Computed values

According to r2SCAN with independent particles and HSE06's gap, at long wavelengths, monoclinic GaN<sub>5</sub> (space group Cm) has a long-wavelength birefringence in the independent-particle approximation of 0.298 and a zero-frequency IPA refractive index n(0) of 1.78.

According to B3LYP, cubic Ba<sub>2</sub>ZrTiO<sub>6</sub> (space group Fm-3m) has a heat of formation of -3.48 eV atom⁻¹.

According to r2SCAN+rVV10, monoclinic ZnGa<sub>2</sub>Te<sub>2</sub>Se<sub>2</sub> (space group C2) has a shear modulus μ of 25 GPa and a Young's modulus of 62 GPa.

According to DFT-PBEsol, BiGaO3 (space group R3c) has a volume per atom of 12.0 Å3/atom.

At the r2SCAN+rVV10 level, stannite Cu<sub>2</sub>ZnSiTe<sub>4</sub> (space group I-42m) (temperature: 300) shows a maximum directional lattice thermal conductivity at 300 K from the Boltzmann transport equation with r2SCAN of 10.06 W/m·K, a Tr(κ<sub>L</sub>)/3 of the isotopically pure material at 300 K (BTE, r2SCAN functional) of 9.64 W/m·K, a four-phonon scattering rate of heat-carrying phonons normalized to their total rate at 300 K (Boltzmann equation, r2SCAN functional) of 16.5 %, a phonon mean-free-path at a normalised accumulated thermal conductivity of 0.5 at 300 K (Peierls–Boltzmann equation, r²SCAN) of 153.6 nm, an a-axis lattice thermal conductivity at 300 K (r2SCAN, phonon BTE) of 10.06 W/m·K and a κ<sub>L</sub> along b at 300 K (r2SCAN, phonon BTE) of 10.06 W/m·K.

At the r2SCAN+U level, triclinic V<sub>6</sub>Si<sub>2</sub>O<sub>13</sub> (space group P-1) (remark: the magnetic order is undecided) shows a net spin moment of 0.00 μB per atom.

At the DFT-r2SCAN level, tetragonal RuIr<sub>2</sub>O<sub>6</sub> (space group P4<sub>2</sub>/mnm) shows a net spin moment of 0.03 μB per atom.

According to DFT-r2SCAN, LiBa2GaP2H2 (space group P-4m2) has a shear modulus μ of 32 GPa and a Young's modulus of 79 GPa.